| Compound | Symmetry | Method | Remark | Energy of mixing from BiSbTe3 and BiSbS3 in the R3m structure [meV/atom] |
|---|---|---|---|---|
| ordered BiSbTe1.5S1.5 | Cm, No. 8 | PET-OMAD-S (machine-learned potential) | doubtful: it includes the strain energy of another functional's geometry | 32.69 |